crystal  symmetry  system  functional  remark  result
gas-phase reaction CH3CH2CH2CH3 → CH3CHCHCH3 + H2  -  -  RPBE//PBE0-D3(BJ)  not checked against measurements  reaction enthalpy at 298 K 95.8 kJ/mol
thermal ALD Ru on Ru(0001), pulse sequence Ru(Cp)2 → O2  -  doses: 10 Pa for 2 s then 100 Pa for 10 s, with 5 s purges  a mean-field microkinetic model on optB88-vdW//rev-vdW-DF2 (worse than guessing on published processes)  this model missed its lab check; the model has no sink for the precursor's carbon, so any that stays limits growth  T_low of the atomic layer deposition window, scanned from 50 to 400 °C 375 °C
hexagonal germanium dioxide  -  Ge-site Hf (Hf_Ge), most stable geometry for each charge state  DD-r2SCAN  not checked against measurements  relaxation volume in charge state 0 18.6 Å3; biaxial strain coefficient of the formation energy, (001) plane, tensile strain positive, charge state q = 0 -67 meV/%; strain derivative of the defect formation energy for uniaxial stress along [100] (tensile strain positive), charge state 0, minimum over defect orientations -42 meV/%; strain sensitivity of the defect formation energy under [100] uniaxial tensile stress, signed maximum over orientations (q = 0) 10 meV/%
unsupported 8-cation-layer (011) slab cleaved from ferroelectric o-Hf0.5Zr0.5O2 (Pca21)  -  polar along c, Hf and Zr ordered in alternate layers, after adsorption of 5 H2O on each face of the 37 Å² cell  r2SCAN on r2SCAN+rVV10 geometries  not checked against measurements; some molecules are loosely bound and turn easily; sensitive to the arrangement of H  vacuum level difference between the polar faces (positive minus negative) -2.75 eV
gas-phase reaction AlMe(NH2)2 → AlMe(NH2) + NH2  -  -  PBE0-D3(BJ)  not checked against measurements  BDE at 298 K 430.5 kJ/mol; ΔS of reaction at T = 298 K and p = 1 bar 164 J/(mol K)
Ir substituting for one Al atom in the top layer of Al/Ni-terminated NiAl(110)  -  -  RPBE on rescaled rev-vdW-DF2 geometries  the same calculation in rev-vdW-DF2 missed its lab check on pure metals  substitutional energy of Ir at the Al site (μ_Ir and μ_Al from the pure solids) 1.49 eV; segregation energy ΔE_seg referenced to a like site 4.2 Å beneath the surface (negative values favour this site) 0.19 eV
oxygen vacancy with incorporated chlorine near the interface between amorphous SiO2 and the amorphous InGaZnO4 beneath it  -  at a depth of 1.6 Å in amorphous SiO2 from interface 1  r²SCAN  one site in one model; a nearby site is lower; a lower state of another sort isn't counted; includes a wider rearrangement of the stack; not checked against measurements  detachment energy of chlorine as a free atom, with the charge state staying at +1 5.99 eV
Ca + Sn system (two neutral atoms in free space)  -  lowest electronic state found, relative to the separated-atom limit  scalar-relativistic LDA  not checked against measurements  pair potential V(r) at r = 1.2 Å 73.10 eV; pair potential V(r) at r = 1.3 Å 49.49 eV; pair potential V(r) at r = 1.4 Å 33.37 eV; pair potential V(r) at r = 1.5 Å 22.45 eV; pair potential V(r) at r = 1.6 Å 15.07 eV; pair potential V(r) at r = 1.8 Å 6.658 eV
extra Ba atom in OSG (SiCOH) in which one quarter of the bridges are CH2  -  energetically preferred site of each cell, arithmetic mean over cells  HSE06 on r2SCAN geometries  not checked against measurements; the glass is a bond-switching model  (2+/0) charge transition level above the VBM 3.92 eV
EtOH adsorbed on α-quartz SiO2(0001) with 9.7 geminal silanols per nm²  -  molecular adsorption, coverage 0.70 nm⁻²  r2SCAN+rVV10  -  min. d(H···O), H-bond with surface O-H as the donor 1.55 Å; largest adsorption-induced change in O-H bond length 0.017 Å; largest adsorption-induced change in C-O bond length 0.012 Å
adsorbed Al atom on Al-terminated OsAl(111) (CsCl structure)  -  non-reconstructed surface, lowest-γ termination  RPBE + transition-state theory with r2SCAN vibrations  the same calculation in r2SCAN missed its lab check on pure metals' adatoms; this ideal face wouldn't be stable in equilibrium; uses lower magnetic states in which it wasn't relaxed  log10 of the surface-defect hopping diffusivity in cm²/s at 300 °C -9.4
ditungsten nitride (W2N)  I41/amd  randomly distributed C_N substitutional defects, c = 3.1/100 per lattice site, or 9% relative to N sites only  GGA-PBEsol  -  minimum C–C nearest-neighbor distance 2.95 Å; d_min(C–N) 2.88 Å; d_min(C–W) 2.09 Å; minimum N–N nearest-neighbor distance 2.80 Å; d_min(N–W) 2.09 Å; minimum W–W nearest-neighbor distance 2.69 Å
indium phosphide (InP)  -  In-site Co (Co_In)  r2SCAN+rVV10 with HSE06 band edges  a charge may not be stable; a further charge may be stable; this method missed its lab check  highest stable charge state 2 e
aqueous conversion of [Ge(C2H4NO2)(OH)3(H2O)] (distorted octahedral, singlet, ligand bound by 1 amine N and 1 carboxyl O) to [Ge(C2H4NO2)(OH)3] (trigonal bipyramidal, singlet, ligand bound by 1 amine N and 1 carboxyl O)  -  balanced by liquid water; ligand, in any protonation state: glycinate  r2SCAN-D4/SMD//B3LYP-D4 with no outer waters  not checked against measurements  standard Gibbs energy change (ΔG°, 25 °C) -11.0 kJ/mol
AlSc  Pm-3m  Cl_i migration  r2SCAN + harmonic transition-state theory  not checked against measurements; most of the impurity would be trapped at vacancies, so a measured diffusivity would be lower  log₁₀ D (D in m²/s) at 100 °C -25.4; log₁₀ D (D in m²/s) at 400 °C -16.8; log₁₀ D (D in m²/s) at 800 °C -12.9; activation energy for diffusion from the Arrhenius slope at 400 °C 1.42 eV; log10 of the diffusion pre-exponential factor D0 (m²/s) at 400 °C -6.2
one Li atom on free-standing monolayer 1H-MoS2 with a 21.8° tilt boundary of pentagons and heptagons, with S-S bonds  -  -  HSE06+rVV10 on r2SCAN+rVV10 geometries  not checked against measurements  barrier to cross the sheet from its landing position 1.18 eV
Si(100)-(2×1), with one Cl on each dimer atom  -  surface Si atom (bonded to Cl and Si, and to 2 O of the adsorbate; 1.3 Å below the adsorbate-free surface's top heavy atom; one of 2 alike) beside reacted RuO4 (split into Ru (on Si) and 4 × O (on Si)), coverage 0.85 per nm²  r2SCAN on r2SCAN+rVV10 geometries  other products may be lower  Bader charge on Si in the ground state 2.10 e; Q_Bader of Si (final state, incl. core-hole charge) 1.83 e
RuAl  Pm-3m  interstitial Cl  GGA-PBEsol  not checked against measurements; may not be converged with the cell's size  ΔEf relative to the most stable Cl site (Ru-rich limit set by E_f = 0 for a native defect) 2.12 eV; ΔEf relative to the most stable Cl site (Al-rich limit set by E_f = 0 for a native defect) 2.43 eV; relative formation energy of Cl (most stable site = 0) at chemical potentials midway between the two limits 1.86 eV
amorphous InGaZnO4 of low density (5.53 g/cm³)  -  O atom (bonded to 1 In, 1 Ga and 1 Zn; 2.86 Å from the defect) at an O vacancy holding one H (charge -1; as H on metal; the missing O was bonded to 1 In and 2 Ga; nearest metals Ga at 1.6 Å, In at 2.1 Å, Ga at 2.5 Å, Zn at 3.4 Å and In at 3.5 Å)  r²SCAN  not checked against measurements; a learned potential made the glass; metals trap two of the electrons, and in HSE06 such forms are almost never as stable as charge +1; includes a lasting rearrangement of the glass; without the cell's charged background, about 0.2 eV higher per unit of positive charge; with the core hole its sign may differ  initial-state contribution to the O 1s binding energy shift from the average over O atoms in the defect-free film -0.20 eV; initial-state chemical shift of the O 1s XPS binding energy from the same atom's defect-free value -0.05 eV
2H-tungsten diselenide  -  W-site Ce (Ce_W)  G0W0@r2SCAN + r2SCAN+rVV10 relaxation energies  less sure for a partly filled d or f shell; not converged with the cell's size; not checked against measurements  (-/2-) charge transition level above the VBM 0.79 eV
aqueous cleavage of the Si-O bond of Si(OH)3-OSO2OH (a cluster model of SiO2 in sulfuric acid) by water (helped by H3PO4)  -  microsolvated by 3 extra waters, 1 mol/L etchant, associative route  ωB97M-V/C-PCM//B3LYP-D4  this method missed its lab check  ΔG‡ at 25 °C (maximum rise in G from the reactants or any prior minimum) 43.9 kJ/mol; log10 k (Eyring, per bond, k in s⁻¹, 25 °C, 1 M etchant) 5.1
cubic indium oxide  -  W–O defect pair (W_In–O_i), charge +3, on the In site with 6 O at 2.13 to 2.23 Å, atom: O with 1 O at 1.47 Å, 1 W at 2.02 Å and 1 In at 2.23 Å, part of the defect  PBEsol ΔSCF on r2SCAN geometries  such values missed their lab check; less sure, as charge may have moved towards the hole  O 1s core-level binding energy shift from the defect-free crystal 3.66 eV
one In atom on free-standing monolayer 1T-ZrS2 with two S vacancies, one in each face and as close as they can be  -  where it lands  r2SCAN+rVV10  the spin state depends on the k-mesh  local magnetic moment on the In atom from Hirshfeld partitioning 0.14 μB; total spin magnetic moment 3 μB
decomposition of chemisorbed or physisorbed CH2CHCCH to surface-bound CH2CHCC and H on Al/Co-terminated CoAl(110)  -  -  r2SCAN+rVV10//rev-vdW-DF2  the same calculation in rev-vdW-DF2 missed its lab check; the slab's lower magnetic state isn't used  forward activation barrier from the adsorbed reactant 1.06 eV; energy of the activated complex relative to the reactant in the gas phase -2.63 eV